PBEsol, with the gap widened to HSE06's gives 3C-SiC (carriers: electrons) an ε$_{∞}$ (scissor-corrected to the HSE06 gap) of 6.3 and a total (electronic + ionic) dielectric constant with the gap shifted to that of HSE06 of 9.6.

r2SCAN meta-GGA gives TaMo$_{4}$N$_{3}$ (P-6m2) a magnetization M of 0.00 μB per atom.

r2SCAN meta-GGA predicts that La$_{4}$Ti$_{3}$O$_{12}$ (R-3) has a static ε$_{r}$ of 58.6.

r2SCAN meta-GGA gives ZrCuZn$_{2}$ (Fm-3m) a V/N of 15.2 Å^3/atom.

r2SCAN+rVV10 gives Ge$_{2}$Te$_{3}$ (C2) a V/N of 33.8 Å^3/atom.

r2SCAN+U gives K$_{16}$Na$_{2}$Ni$_{9}$O$_{18}$ (I4/mmm) a bulk modulus B$_{0}$ of 34 GPa.

r2SCAN meta-GGA predicts that ScPtBi (F-43m) has a magnetization M of 0.00 μB per atom.

r2SCAN meta-GGA gives Co$_{4}$Ga$_{2}$O$_{9}$ (P-3c1) a ρ of 6.49 g/cc, a formation energy ΔE$_{cp}$ relative to the most competing phases of 49 meV per atom and a cohesive energy (E$_{coh}$) of 4.87 eV atom⁻¹.